DFT results

At the LDA level, TaPt3Se8 (P2/m) shows a V/N of 20.8 Å³/atom.